Computed values

Al2Sn4O11 [P-1] | HSE06+D3(BJ) | formation energy from the elements -2.08 eV/atom
Zr2N2Se [P63/mmc], under biaxial strain of -1% in the (0001) plane | DFT-HSE06 | relative change in the (0001) interplanar spacing 0.723 %
BaCu2S2 [I41/amd], -3% biaxial strain parallel to (001), zero out-of-plane strain | DFT-PBEsol (remark: without LO-TO splitting) | highest phonon wavenumber at q = 0 (without LO–TO splitting) 412 1/cm
Ag2Cu2TiS4 [I-42m] | HISS (remark: without LO-TO splitting) | highest phonon wavenumber at q = 0 (without LO–TO splitting) 439 1/cm
CuHg2InSe4 [I-4], under biaxial strain of +1% in the (001) plane | DFT-r2SCAN | average volume per atom 27.1 Å^3/atom
CaLa2SiO6 [R-3] | DFT-PBEsol | bulk modulus B 154 GPa
K2SrSnS4 [I-42m], under biaxial strain of -3% in the (001) plane | DD-PBE0 | computed lowest direct bandgap 4.042 eV
CsDyS2 [P63/mmc] | PET-OMat-S (machine-learned potential) | average volume per atom 29.3 Å^3/atom
Sr2InSi [Amm2] | DFT-HSE06 | average volume per atom 32.1 Å^3/atom
CaNiRuGe2 [I-4m2] | DFT-PBEsol | formation energy from the elements -0.56 eV/atom
inverse perovskite Sc3InN | PET-OMAD-S (machine-learned potential) | arithmetic mean of the Voigt and Reuss shear moduli 80.62 GPa | Young's modulus (Voigt–Reuss–Hill average) 193.7 GPa | elastic stiffness coefficient c11 215.3 GPa | elastic stiffness coefficient c12 54.42 GPa | elastic stiffness coefficient c44 80.75 GPa | Voigt-Reuss-Hill Poisson ratio ν_VRH 0.201
AgAl3As2Se2 [P-4m2] | r²SCAN0 | computed lowest direct bandgap 3.022 eV